First-principles data

Q: What does DFT-PBE give for a neutral nickel-site vacancy in palladium nickel germanide PdNiGe2 in Pmn2_1, orthorhombic (cell size N_atoms = 32)?
A: The N(E) within ~0.4 eV of E_F is 0.316 states/eV per atom.

Q: What does TPSS give for In2TeSe in Pmn2_1, orthorhombic (remark: doubtful: it includes the strain energy of another functional's geometry)?
A: The mixing energy relative to InSe and InTe in the Pnnm structure is 13.43 meV/atom.

Task: estimate the HSE06@PBE result for Mg2PCl in P-6m2, hexagonal.
Answer: calculated lowest direct bandgap 2.043 eV

Q: What does DFT-PBE give for the (010) surface plane of titanium molybdenum silicide TiMoSi2 in P2_1/m, monoclinic (8.0-Å-thick slab)?
A: The vacuum work function is 4.50 eV.

Q: What does DFT-PBE give for germanium replacing silicon (next to 4 Si and 4 Zr) in C49 ZrSi2 (Ge doping level: 12.5%) (remark: doubtful: the k-mesh, or the interpolation on it, may be too coarse)?
A: The N(E) within ~0.4 eV of E_F is 0.263 states/eV per atom.

Task: estimate the DFT-PBEsol result for the rubidium copper telluride RbCuTe in P4/nmm, tetragonal ((001) biaxial strain, ε_∥ = +1%).
Answer: calculated largest E_g near the Fermi energy 0.472 eV and calculated gap between the highest occupied and lowest unoccupied levels 0.472 eV

Task: estimate the PBE+D3(BJ) result for antimony replacing selenium (site 3 of 3) in Mo4S5Se3 in P3m1, trigonal (substitution level 1/9) (remark: doubtful: the moment doesn't fit the electron count, so bands are partly filled on this k-mesh).
Answer: total spin moment m_s of the cell 0.518 Bohr magnetons and largest atomic spin magnetic moment 0.066 Bohr magnetons

Task: estimate the r2SCAN+rVV10 result for phosphorus replacing silicon (site 3 of 4) in SnSi4C5 in R3m, rhombohedral (substitution level 1/16) (remark: doubtful: it includes the strain energy of another functional's geometry).
Answer: substitutional energy 1.99 eV

Task: estimate the r2SCAN+D3(BJ) result for the (001) surface of rock-salt LiCl in Fm-3m (7.7 Å film).
Answer: VBM depth below vacuum 7.34 eV

Task: estimate the DFT-PBE result for the (10-10) surface of 2H-SiC in P63mc (10.7 Å film, hydrogen-capped).
Answer: surface energy γ relative to the bulk crystal and gas-phase H2 -0.059 J m-2

Q: What does DFT (LDA) give for In4AsPO10 in P1, triclinic?
A: The average volume per atom is 12.5 Å^3/atom.

Q: What does DFT-PBEsol give for the (110) surface of PtPdZn2 in Pmmm (8.7 Å film)?
A: The vacuum work function is 4.95 eV.

Task: estimate the r2SCAN+D3(BJ) result for a neutral sulfur-site vacancy in lautite (CuAsS) (24-atom supercell, referenced to the pure elements) (remark: doubtful: it includes the strain energy of another functional's geometry).
Answer: ΔE_f 2.32 eV

Task: estimate the MS2 result for a neutral Ba vacancy (14-fold site) in Ba5Al5Pb in P-6m2 (33-atom cell).
Answer: N(E) within ~0.4 eV of E_F 0.498 states/eV per atom

Q: What does DFT-PBEsol give for a neutral nitrogen-site vacancy (site 2 of 4) in GeSi2N4 in Cc, monoclinic (cell size N_atoms = 28)?
A: The average displacement of first-nearest-neighbor atoms away from the defect site is -0.116 Å and the maximum atomic displacement in the host lattice is 0.272 Å.

Q: What does DFT-PBE give for a neutral Ir vacancy in RuIr in P4/mmm (32-atom cell)?
A: The N(E) within ~0.4 eV of E_F is 1.059 states/eV per atom.